First-principles data

- amorphous Ga-Zn-O with Ga:Zn = 5:1, O atom (bonded to 2 Ga and 1 Zn; 2.76 Å from the defect) at interstitial H (charge -1; as a hydroxyl; nearest metals Ga at 2.4 Å, Ga at 2.5 Å, Ga at 2.6 Å, Ga at 2.6 Å and Ga at 2.9 Å): HSE06 on r²SCAN geometries (remark: such values missed their lab check; a learned potential made the glass; metals trap two of the electrons; includes a lasting rearrangement of the glass) C_Q (e²qQ/h) of ¹⁷O -3.77 MHz
- β-Si3N4(0001) with 6.0 NH2 and 6.0 NH per nm², band of the antisymmetric N-H stretch of weakly hydrogen-bonded NH2 bonded to Si (one mode per cell) at the reacting site before the step N-H* + SiCl4 → N-SiCl3* + HCl, 1.5 nm² cell: DFT (PBEsol) (remark: not checked against measurements) integrated IR absorption intensity per cell, polarised along the surface normal 7.7 km/mol
- adsorbate-free Ru(0001), band of the antisymmetric W-C stretch of C bonded to O and W (one mode per cell) at the reacting site after the step W(CO)6 → W(CO)5* + CO*, 1.0 nm² cell: r²SCAN+rVV10 (remark: such values missed their lab check in r2SCAN+rVV10; the product may have lower forms) harmonic vibrational frequency 420 cm⁻¹
- cubic diamond (carbon), Pt substitutional (Pt_C), charge -1, spin 3/2, about Td symmetry, nucleus: C with 3 C at 1.49 Å and 1 Pt at 1.88 Å, 1.88 Å from the atom with the most spin, mean of 4 alike: hybrid DFT (HSE06) ¹³C hyperfine A-tensor eigenvalue closest to zero -1.79 MHz, middle principal component of the carbon-13 HFC tensor (ordered by magnitude) -1.79 MHz, largest-magnitude principal component of the carbon-13 HFC tensor 31.7 MHz, core spin-polarisation contribution to the ¹³C Fermi contact term -14.3 MHz
- reaction Hf(N(CH3)2)4* + H* → Hf(N(CH3)2)3* + HN(CH3)2* on Si-terminated HfSi(210) (axes b < c < a): r²SCAN+rVV10//rev-vdW-DF2 (remark: the same calculation in rev-vdW-DF2 missed its lab check; the saddle is only one stage's, and another may be higher; DFT didn't follow the whole path) energy barrier measured from the isolated adsorbed reactants 1.09 eV
- amorphous indium gallium zinc oxide with an atomic ratio of In:Ga:Zn = 3:2:1, Ga atom (bonded to 4 O; 3.91 Å from the defect) at interstitial H (charge -1; as H on metal; nearest metals In at 1.8 Å, In at 1.9 Å, Ga at 2.9 Å, Ga at 3.0 Å and Ga at 3.1 Å): DFT (r2SCAN) (remark: not checked against measurements; a learned potential made the glass; usually not the lowest form at this charge; includes a lasting rearrangement of the glass; without the cell's charged background, about 0.2 eV higher per unit of positive charge; with the core hole its sign may differ) Ga 1s binding energy shift without final-state effects, relative to the Ga average in the defect-free film 0.17 eV, initial-state gallium 1s core-electron binding energy minus that of the same atom without the defect -0.04 eV
- the reaction MoO2Cl2(g) + 4 CH3OH(g) → Mo(s) + 4 CO(g) + 5 H2(g) + 2 HCl(g) + 2 H2O(g): CCSD(T) with measured sublimation enthalpies enthalpy change of the reaction at 298 K 3.08 eV
- polar orthorhombic (Pca21) HfO2 with N on 3.12% of the anion sites and compensating vacancies on 1.56% of the O sites, clamped to the polar phase's (001) plane at 0% biaxial strain, in its own lowest orientation, Hf32O61N2 cell: r²SCAN+rVV10 (remark: not checked against measurements) shortest pseudocubic lattice parameter 5.020 angstrom, intermediate pseudo-cubic cell parameter 5.063 angstrom, maximum pseudocubic lattice parameter 5.227 angstrom